Within HSE06, Zr2TiSe6 (space group P-3m1) is found to have a computed energy gap of 0.69 eV. Na2Nb3Tc3Te6 (space group P31) was studied in HSE06, where its computed energy gap equals 0.27 eV. spinel MgY2S4 was studied in r2SCAN, where its cell volume per atom equals 24.7 A^3/atom. Within r2SCAN, cubic Pd2FeLi (space group Fm-3m, #225) is found to have a cell volume per atom of 13.4 A^3/atom.